amorphous 2:3:1 indium-gallium-zinc oxide, In atom (bonded to 6 O at 2.10 to 2.45 Å), defect-free, quenched sample 2 / r2SCAN (remark: such values missed their lab check, which had only other elements; a learned potential made the glass) / C_Q(¹¹⁵In): -216 MHz / asymmetry parameter η of the electric field gradient tensor: 0.69
Pd(OH)2(H2O)4²⁺ (aq), octahedral, singlet / ωB97M-V/SMD//B3LYP-D4 with no outer waters / orbital energy of the HOMO: -11.614 eV / orbital energy of the possibly diffuse LUMO: -2.454 eV / ΔG_solv (implicit solvent): -1015.0 kJ/mol / dipole moment μ about the centre of mass: 8.01 D
gaseous MoO2MeCl⁺, doublet, rearranged, cation of: chloro(methyl)dioxomolybdenum / ωB97X-D3(BJ) / shortest d(Mo–O): 1.629 Å / Mo–C separation: 3.132 Å / Mo–Cl separation: 2.187 Å
O⁻ + PI⁺ ion-pair channel of gas-phase POI under electron impact / CCSD(T)//ωB97X-D3(BJ) (remark: not checked against measurements) / thermochemical threshold Eth(0 K): 13.41 eV
diamond cubic Si in Fd-3m, interstitial F, charge -1 / r2SCAN / radial distance R of the 4 nearest Si atoms from F: 2.33 Å / F–Si bond-stretching force constant (4 nearest Si neighbours): -0.9 eV/Å² / distance from F to each of its 5th through 10th closest Si neighbors: 2.75 Å / bond-stretching force constant k between F and its 5th through 10th closest Si atoms: 1.1 eV/Å²
clean (10-10) surface of wurtzite ZnO, surface Zn atom (bonded to 3 O, and to N of the adsorbate; 0.1 Å above the adsorbate-free surface's top heavy atom; one of 3 alike) beside the adsorbed product of the step Hf(NMe2)3* → Hf(NMe2)2* + NMe2* (earlier: Hf(NMe2)4 dissociates at its bond to NMe2), coverage 0.75 per nm² / HSE06 ΔSCF on r2SCAN+rVV10 geometries (remark: its lab check passed, but had no case like this; its calibration, in a metal, may not carry over; the product may have lower forms) / Zn 2p3/2 binding energy (referenced to the vacuum level of the adsorbate-free surface, calibrated to one measured line): 1026.48 eV
gas-phase reaction of Sb(SiH3) with a free electron to produce Sb and the SiH3⁻ anion / CCSD(T)//ωB97X-D3(BJ) (remark: not checked against measurements) / thermochemical threshold Eth(0 K): 0.69 eV
Sn_Co defect 4.3 Å beneath the Co/Si-terminated (100) surface of CoSi / RPBE on rescaled rev-vdW-DF2 geometries (remark: the same calculation in rev-vdW-DF2 missed its lab check on pure metals; the clean slab may be magnetic) / substitution energy (Sn taken from solid α-Sn, Co returned to ferromagnetic solid Co): 4.73 eV
gas-phase dissociation MoCl2(PMe3)⁺ → MoCl2⁺ + PMe3 / ωB97M-V//ωB97X-D3(BJ) (remark: not checked against measurements) / dissociation energy at 0 K: 3.57 eV
a-Si3N4 with an areal density of 4.3 per nm² for NH2 and 4.3 per nm² for NH, reaction Ru(PhEt)(Et-chd) → Ru(PhEt)* + Et-chd (Ru(PhEt)(Et-chd) = (1-ethyl-1,4-cyclohexadiene)(ethylbenzene)ruthenium) at a full inhibitor layer of acetic acid (bound by AcOH + NH2* → C2H3O2* + NH3; 4.3 per nm²), 1.16 nm² cell / HSE06-D3(BJ)//r2SCAN+rVV10 (remark: not checked against measurements; a spectator ligand has slipped on or left its metal; its edge-sharing tetrahedra may be unusually reactive; one patch of a glass that a learned potential made; the separated products may be too high; the slab has a lower form) / overall reaction energy, separated reactants to separated products: 1.90 eV
amorphous In-Ga-Zn oxide (In:Ga:Zn = 3:1:2), Ga atom (bonded to 4 O at 1.85 to 1.88 Å), defect-free, quenched sample 1 / LAK on r2SCAN geometries (remark: such values missed their lab check; a learned potential made the glass) / ⁷¹Ga quadrupole coupling C_Q (eQV_zz/h): 13.9 MHz
amorphous carbon-doped silicon oxide (SiCOH) with a methyl/Si molar ratio of two thirds (represented by Si27C18O45H54), one Kr atom, at one cell's bottleneck, centred 1.54 Å from the nearest atom of the undisturbed glass, closest contact Kr to H 2.74 Å / transition-state theory on r2SCAN+rVV10 (remark: not checked against measurements; the glass is a bond-switching model; uncertain by an order of magnitude or more; a real film may be far more permeable) / log10 of that cell's dilute-gas permeability in mol/(m s Pa) at 25 °C: -26.2 / log10 of that cell's dilute-gas permeability in mol/(m s Pa) at 200 °C: -21.7 / log10 of that cell's dilute-gas permeability in mol/(m s Pa) at 400 °C: -19.4